DFT results

formula; functional; net charge of the adsorbed species by Bader analysis [e]; adsorbate-induced work function change, one adsorbate per 1.11 nm² [eV]; highest adsorbate normal-mode frequency (harmonic approximation) [1/cm]
adsorbed CHCHO on Mo(321); rev-vdW-DF2; -1.24; -0.04; 3026